Simulation summary

HSE06 (relaxed in HSE06) predicts that a single N-for-O substitution in amorphous-phase Ga2O3 (at an O site with original Ga–O bond lengths of 1.90, 1.90 and 1.98 Å, EF at the CBM, referenced to ½N2 and ½O2) (remark: a learned potential made the glass; not checked against measurements, and a related check on crystals missed; one site in one model) has a formation energy (charge +1) of 6.86 eV, a formation energy (charge 0) of 4.58 eV and a formation energy (charge -1) of 2.90 eV.
LAK on r²SCAN geometries predicts that a Zn atom (bonded to 4 O; 2.29 Å from the defect) at interstitial H (charge -1; as H on metal; nearest metals Ga at 1.5 Å, Zn at 2.3 Å, Ga at 2.5 Å, Ga at 2.9 Å and Zn at 3.0 Å) in glassy InGaZnO4 (remark: such values missed their lab check; a learned potential made the glass; the structure isn't a minimum in HSE06; usually not the lowest form at this charge) has a quadrupole coupling C_Q of ⁶⁷Zn of 12.9 MHz.
r²SCAN+rVV10 gives the reaction O-H* + MoO2Cl2 → O-MoO2Cl* + HCl at a full inhibitor layer of benzotriazole (bound by benzotriazole + OH* → C6H4N3* + H2O; 3.6 per nm²), less one molecule per cell, on amorphous Al2O3 with 7.2 OH per nm² (1.11 nm² cell) (remark: one patch of a glass that a learned potential made; the slab has a lower form) a reacting H-Cl distance at the transition state of 1.59 Å, a reacting Mo-O distance at the transition state of 2.01 Å, a reacting O-H distance at the transition state of 1.15 Å and a reacting Mo-Cl distance at the transition state of 3.12 Å.
r²SCAN+rVV10 gives pseudomorphic Zr/Ta(100) a biaxial misfit strain (positive if stretched) (against fcc (100) at the same volume per atom) of 2.8 %.
r²SCAN+rVV10 gives a suspended 7-cation-layer-thick membrane cut parallel to the (100) plane of polar orthorhombic HfO2 (Pmn2_1) (clean slab, indexed to a 3.4 × 5.1 × 3.8 Å bulk cell) (remark: not checked against measurements; it may have no barrier to the lower form; only metastable) a mean bond length of O bound to 2 cations (at the surface) of 2.01 Å, a mean Bader charge of O bound to 2 cations (at the surface) of -1.29 e, a mean bond length of O bound to 3 cations (at the surface) of 2.14 Å and a mean Bader charge of O bound to 3 cations (at the surface) of -1.33 e.
r²SCAN+rVV10 predicts that HCOOH adsorbed on the bare (111) facet of Cu (adsorbed as the whole molecule, 1.14 per square nanometre) has a net Bader charge on the adsorbate of -0.05 e and a work function change on adsorption of -0.72 eV.
CCSD(T)//ωB97X-D3(BJ) gives the reaction CClBr2(g) → CClBr(g) + Br(g) (remark: not checked against measurements) a bond dissociation energy at 0 K of 2.16 eV.
transition-state theory on rev-vdW-DF2//r²SCAN+rVV10 predicts that the reaction MoO2Cl2 → MoO2Cl* + Cl* at a full inhibitor layer of 1,3-dimethylimidazol-2-ylidene (bound by IMe → C5H7N2* + ½ H2; 2.6 per nm²) on clean Mo(110) (A = 1.54 nm², P = 10 Pa) (remark: not checked against measurements; an unconfirmed saddle; the inhibitors move aside, over an unknown barrier; with estimated vibrations) has a Arrhenius activation energy of the reaction from the adsorbed state (400 °C) of 0.22 eV, a log10 of the rate constant of the reaction from the adsorbed state in s⁻¹ (400 °C) of 11.6, a log10 of the reverse rate constant in s⁻¹ (400 °C) of -0.9 and a log10 of the reaction probability per collision (400 °C) of 0.0.
r²SCAN+rVV10 gives a 5-atom Ir cluster on monolayer MoS2 (lowest heaped or upright form) a shortest Ir-Ir distance within the cluster of 2.40 Å, a shortest distance to a surface S atom of 2.18 Å, a net Bader charge on the cluster of 0.45 e, a net Hirshfeld spin moment on the cluster of 0.6 μB and an adhesion energy against the free cluster frozen in this shape (positive if bound) of 6.81 eV.
ωB97M-V//ωB97X-D3(BJ) predicts that the reaction GaF3(g) + SiH2Cl2(g) → Ga(SiHCl2)F2(g) + HF(g) (remark: not checked against measurements) has an activation enthalpy at 298 K (from separated reactants, singlet path) of 137.1 kJ/mol.
r2SCAN predicts that an O atom (bonded to 3 In and 1 Zn; to 3 In without the defect; 3.03 Å from the defect) at an O vacancy holding one H (charge -1; as H on metal; the missing O was bonded to 1 In, 1 Ga and 2 Zn; nearest metals Zn at 1.6 Å, In at 2.0 Å, In at 2.2 Å, Zn at 2.3 Å and Ga at 3.0 Å) in a-InGaZnO (In:Ga:Zn = 4:2:3) (remark: such values missed their lab check; a learned potential made the glass; it may ionize in a larger cell; metals trap two of the electrons, and in HSE06 such forms are almost never as stable as charge +1) has a quadrupole coupling C_Q of ¹⁷O of 3.64 MHz and a field-gradient asymmetry η of 0.60.
PBEsol predicts that rocksalt-structured AlN with 12.5% of its cation sites taken by Ca and 12.5% by Si (stress-free, Al36Ca6Si6N48 SQS supercell, one configuration) (remark: not checked against measurements) has a lattice constant a of 4.145 Å.
harmonic transition-state theory on optB88-vdW//rev-vdW-DF2 gives the reaction Rh(Me-amd)* → Rh(CH3NC(CH3)NCH2)* + H* on Al/Rh-terminated RhAl(110) (Me-amd: N,N'-dimethylacetamidinate) (remark: the same calculation in rev-vdW-DF2 missed its lab check on barriers; the barrier may be too low, as DFT didn't follow the whole path) a log10 of the forward rate constant in s⁻¹ (200 °C) of 7.6, a log10 of the forward rate constant in s⁻¹ (300 °C) of 8.7, a log10 of the forward rate constant in s⁻¹ (400 °C) of 9.5 and a log10 of the backward rate constant in s⁻¹ (300 °C, per site at unit coverages) of 6.4.
LDA predicts that Zn and Zr co-doped wurtzite AlN (8.33% and 8.33% of cation sites, respectively) ((0001) film, 0% biaxial strain, one Al40Zn4Zr4N48 SQS) (remark: not checked against measurements) has a longitudinal sound speed along c at open circuit of 9.45 km/s.
r²SCAN+rVV10 predicts that a surface O atom (bonded to H and 2 Ti; 1.1 Å below the adsorbate-free surface's top heavy atom) beside reacted MoF6 (split into F5MoO (with O from the slab, on Ti) and F (on Ti)) on anatase TiO2(001) hydroxylated to 4.7 terminal OH groups/nm² (at a coverage of 0.78/nm²) (remark: the real surface's full reconstruction is left out; other products may be lower) has a bond length O-H of 0.97 Å, a shortest bond length O-Ti of 1.91 Å and a longest bond length O-Ti of 2.12 Å.
r2SCAN gives an In atom (bonded to 6 O; 3.78 Å from the defect) at interstitial H (charge -1; as H on metal; nearest metals In at 1.8 Å, Ga at 1.8 Å, Zn at 2.8 Å, Ga at 3.0 Å and In at 3.1 Å) in a-InGaZnO (In:Ga:Zn = 2:3:1) (remark: not checked against measurements; a learned potential made the glass; usually not the lowest form at this charge; without the cell's charged background, about 0.2 eV higher per unit of positive charge; with the core hole its sign may differ) an initial-state In 1s binding-energy shift (relative to its element's mean in the defect-free film) of -0.66 eV and an initial-state In 1s binding-energy shift (relative to the same atom without the defect) of -0.15 eV.
r²SCAN+rVV10 gives a C atom (bonded to H and 2 C, and to 2 W of the surface; one of 2 alike) of intact adsorbed (2,4-dimethylpentadienyl)(ethylcyclopentadienyl)ruthenium on clean W(110) (at a coverage of 0.88/nm²) (remark: partly dissociated, with a bond stretched by over 18%) a bond length C-H of 1.14 Å, a bond length C-C of 1.49 Å, a shortest bond length C-W (to the surface) of 2.23 Å, a longest bond length C-W (to the surface) of 2.36 Å and a height above the adsorbate-free surface's top heavy atom of 1.9 Å.
LAK on r²SCAN geometries predicts that an O atom (bonded to 1 In, 1 Ga and 1 Zn at 1.87 to 2.18 Å) in a-InGaZnO (In:Ga:Zn = 5:1:3) (sample 2, generated by quenching, no defect introduced) (remark: such values missed their lab check; a learned potential made the glass) has a quadrupole coupling C_Q of ¹⁷O of 3.42 MHz.
LC-ωPBE-D3(BJ)/SMD//B3LYP-D4 with no outer waters gives the aqueous conversion of [Mg(H3SiO4)(H2O)5]⁺ (octahedral, singlet, ligand bound by 1 O, protonated at O ×3) to [Mg(H3SiO4)(H2O)4]⁺ (octahedral, singlet, ligand bound by 1 O and 1 OH, protonated at O ×2 and coordinated O) (balanced by liquid water; ligand, in any protonation state: silicate) (remark: not checked against measurements) a standard Gibbs energy change at 25 °C of 9.3 kJ/mol.
ωB97M-V//ωB97X-D3(BJ) gives gaseous LuCl2 (name: lutetium dichloride) a Lu 6s share of the orbital emptied by vertical ionization of 68 %, a Lu 5d share of the orbital emptied by vertical ionization of 13 %, a share of the orbital emptied by vertical ionization that lies outside the free atoms' occupied shells of 14 % and a root-mean-square radius of the orbital emptied by vertical ionization of 1.9 Å.
PBE0-D3(BJ)/SMD//B3LYP-D4 with 12 explicit outer waters predicts that the conversion of [Ta(HPO4)(OH)3(H2O)2] to [Ta(H2PO4)2(OH)3(H2O)] in water with uptake of H3PO4 and release of H2O (ligand, in any protonation state: phosphate) (remark: not checked against measurements, and ωB97M-V/SMD's mean absolute error on binding constants is 1.8 log units) has a log10 of the equilibrium constant at 25 °C of -1.6.
HSE06-D3(BJ)//r²SCAN+rVV10 predicts that the reaction Al* + 3 F* + Sn(acac)2(g) → Al vacancy + AlF2(acac)(g) + SnF(acac)(g) at a top Al atom (originally bonded to 5 F) on 5-coordinate surface site on α-AlF3(01-12) (A = 1.92 nm² per surface cell) (remark: r2SCAN+rVV10 missed its lab check on which materials etch) has an overall reaction energy per atom removed of 3.81 eV.
scalar-relativistic Hartree-Fock gives an isolated pair of neutral V and Cu atoms (lowest electronic state found, relative to the separate atoms) (remark: not checked against measurements) an interaction energy (0.2 Å apart) of 12073.2 eV, an interaction energy (0.25 Å apart) of 7317.4 eV, an interaction energy (0.3 Å apart) of 4712.4 eV, an interaction energy (0.35 Å apart) of 3207.7 eV, an interaction energy (0.4 Å apart) of 2283.3 eV and an interaction energy (0.45 Å apart) of 1617.8 eV.
PBEsol predicts that an individual Ag atom on the (111) surface of Pd has a distance to the nearest Pd atom (at its lowest site) of 2.66 Å, a height above the clean surface's outermost atom (at its lowest site) of 2.10 Å, a Bader charge (at its lowest site) of 0.18 e, a magnitude of its Hirshfeld spin moment (at its lowest site) of 0.00 μB and an energy in the hcp hollow less that in the fcc hollow of 0.033 eV.
r2SCAN predicts that Cu_i at the (10-10) IDB* in GaN in P63mc (charge state +1) has a Bader charge of Cu (on the lowest site in the fault) of 0.45 e, a distance from Cu to its nearest atom (on the lowest site in the fault) of 1.876 Å, a Bader charge of Cu (far from the fault) of 0.46 e and a distance from Cu to its nearest atom (far from the fault) of 1.986 Å.
rev-vdW-DF2 gives C adatom on Ir(111) precovered with 3.9 CH per nm² (lateral cell area: 1.03 nm²) a net Bader charge on the adsorbate of -0.46 e, a work function change on adsorption of 0.04 eV and a highest harmonic wavenumber of the adsorbate of 607 cm-1.
rev-vdW-DF2 predicts that the reaction TiCpCl2* → TiCpCl* + Cl* on Al-terminated γ-TiAl(110) (remark: this method missed its lab check) has an activation barrier from the adsorbed reactant of 0.31 eV.
r²SCAN+rVV10 gives a single ruthenium adatom on the clean (100) surface of germanium with a p(2×2) buckled-dimer reconstruction (surface reaction allowed) (remark: this method missed its lab check; an atom lies within the surface; it reacts with the surface, and a lower structure may well be missing) a binding energy against the free atom (positive if bound) of 4.32 eV.
ωB97X-D3(BJ) gives the transition state of the gas-phase ligand exchange IrCp(CO)2 + AlH3 → IrH(CO)2 + AlH2Cp (reaction step 1 of 2 on the singlet potential energy surface) a magnitude of the imaginary frequency of 322 cm-1, a Ir-Al distance (additional bond between the two reactants) of 2.95 Å, a Ir-Al Mayer bond order (additional bond between the two reactants) of 0.17 and a total Hirshfeld charge on the first reactant's atoms of 0.22 e.
ωB97X-D3(BJ) predicts that gaseous Ru(iPrCp)⁻ (triplet, anion of: (isopropylcyclopentadienyl)ruthenium) (remark: a ground state's spin is unsure) has a zero-point energy of 4.535 eV.
HSE06 gives Al/F co-substituted polar orthorhombic HfO2, Al at 12.5% of the cation sublattice and F at 6.25% of the anion sublattice (stress-free, Hf28Al4O60F4 SQS supercell, one configuration) (remark: not checked against measurements; a more distorted form of the stress-free polar phase is lower) a lattice constant a of 5.289 Å, a lattice constant b of 4.983 Å and a lattice constant c of 5.055 Å.
r²SCAN-D4//ωB97X-D3(BJ) gives gaseous AsHEt (name: ethylhydridoarsenic) an adiabatic ionization energy of 7.96 eV.